Simulation summary

With rigid-ion Morse (force field), we obtain for SnGeO4 (P21212, No. 18) an average volume per atom of 10.6 Å³/atom.

Calculations on a sheet of In2ICl with PBE (remark: doubtful: the cell and its end members may not have kept one structure) yield a ΔE_mix vs. isostructural 2D InI and 2D InCl of 29.96 meV per atom.

Calculations on PtS2 (Pnnm) with revPBE yield a formation energy of -0.08 eV atom⁻¹. When PtS2 (P-3m1) is measured, the formation enthalpy is -26.64 kcal/mol (298 K).

Calculations on a neutral Nb vacancy in TaNb2Ru9 (P4/mmm, No. 123) (24-atom host supercell) with PBE yield a DOS near E_F (about ±0.4 eV) of 1.234 states/eV per atom.

Calculations on GeSi3C3Sn (Cm, No. 8) with PBEsol yield a formation energy of 0.30 eV atom⁻¹.

Calculations on the (100) surface plane of tetragonal cesium superoxide (8.9 Å thick film) with PBE+D3 yield a DOS near E_F (about ±0.2 eV) of 2.213 states/eV per atom.

With r2SCAN+rVV10, we obtain for a freestanding sheet of gallium(II) sulfide (GaS) (R-3m, No. 166) (2L) an electron affinity χ of 3.62 eV.

Calculations on the (010) surface plane of HZO (HfZrO4) (P21/c, No. 14) (9.7 Å thick film) with HSE06@PBE yield a computed band gap of 6.06 eV.

Calculations on a freestanding sheet of bismuth telluride (Bi2Te3) (R-3m, No. 166) (1-layer slab) with PBE yield an ionisation energy of 5.36 eV. In experiments on Bi2Te3 (R-3m), the ionisation energy is 5.3 eV (photoemission threshold).

Calculations on the (11-20) surface plane of AuAsTe2 (P3m1, No. 156) (9.4 Å thick film) with PBEsol yield an E_surf of 0.10 J m-2.

Calculations on the (100) surface plane of GaAl (C2/m, No. 12) (18.9 Å thick film) with r2SCAN yield a vacuum work function of 4.15 eV.

With r2SCAN, we obtain for A15 Nb3Sb a bulk modulus B_0 of 180 GPa.

Calculations on a (001) surface slab of NiFe (film thickness ~8 Å, {311}-oriented with respect to the parent cubic axes, Ru in place of the outermost Fe) with PBEsol yield a vacuum work function of 4.88 eV.

With PBEsol, we obtain for Ba2CeSnO6 (P4/mmm, No. 123) a formation energy of -2.74 eV atom⁻¹.

Calculations on ZrWC (P3m1, No. 156) with LAK yield a DOS near E_F (about ±0.4 eV) of 0.365 states/eV per atom.

With r2SCAN+rVV10, we obtain for a (110) surface slab of LiIrGa2 (thickness ≈ 8 Å, Cd substituted for the outermost Li) a computed band gap of 0.00 eV.

Calculations on a neutral interstitial B atom in hcp copper (relative to the pure elements, supercell of 36 atoms) with r2SCAN (remark: doubtful) yield a formation energy of 1.74 eV.

With SevenNet-l3i5 (machine-learned potential), we obtain for In2Ga3As5 (R3m) an average volume per atom of 26.1 Å³/atom.

Calculations on a substitutional Pb impurity at the Al site in MAX-phase Ti2AlN (1/8 substitution) with PBE yield an a of 3.010 Å, a lattice parameter c of 13.72 Å, an avg. dopant–NN distance (12 neighbors) of 2.954 Å and a ΔV/V (per-atom volumes) of 1.609 %.

With TPSS, we obtain for Co4NiSi10 (R-3m, No. 166) (remark: doubtful: it includes the strain energy of another functional's geometry) a formation energy of -0.46 eV atom⁻¹.

Calculations on a sheet of Hf3ZrSe5S3 with PBE0@PBE yield an ionisation energy of 6.61 eV.

Calculations on CsSrICl2 (P4mm, No. 99) with PBE yield a computed band gap of 4.42 eV.

With PBE0@PBE, we obtain for a freestanding sheet of diphosphorus trisulfide (P2S3) (P-1, No. 2) (2L) a computed band gap of 3.62 eV.

Calculations on Si substituting for Ga in CuZn2GaS4 (I-42m) (1 in 4) with PBEsol yield a substitutional energy of 1.89 eV.

Calculations on B substituting for C (site 3 of 4) in GeSi4C4Sn (R3m) (8.33% B) with MS2 yield a DOS near E_F (about ±0.4 eV) of 0.069 states/eV per atom.

Calculations on a substitutional N impurity at the O site (site 2 of 2) in orthorhombic perovskite lanthanum chromite (N doping level: 8.33%) with B3LYP (remark: not the ground state; doubtful: the step to a band edge, which was taken from another method's bands, may not hold here) yield a computed widest gap in the density of states around E_F of 0.815 eV and a computed HOMO-LUMO energy gap ΔE_HL of 0.000 eV. In experiments on undoped LaCrO3 (Pnma), the band gap is 3.21 eV (powder).

Calculations on Cs2PtCl3F3 (Fmm2, No. 42) with r2SCAN yield a formation energy of -1.93 eV atom⁻¹.

With r2SCAN+D3(BJ), we obtain for a freestanding sheet of WMoS3Se (Cm, No. 8) (2L) a computed band gap of 1.17 eV.

With r2SCAN, we obtain for the (010) surface plane of nisbite (nickel diantimonide) (15.7 Å thick film) a vacuum work function of 4.60 eV.

With PBE, we obtain for a substitutional Cd impurity at the In site (site 2 of 2) in InGa2N3 (R3, No. 146) (1/4 substitution) an a of 5.775 Å, a lattice parameter c of 16.42 Å, an avg. dopant–NN distance (4 neighbors) of 2.215 Å and a ΔV/V (per-atom volumes) of 0.269 %.

With PBEsol, we obtain for the (11-20) surface plane of Zn2SSe (R3m, No. 160) (5.8 Å thick film) an E_surf of 0.49 J m-2.

With r2SCAN, we obtain for N substituting for O (site 2 of 6) in Ga4SnSiO10 (Amm2) (10% N) a net spin magnetization integrated over the cell of 1 μ_B and a largest atomic spin magnetic moment of 0.630 μ_B.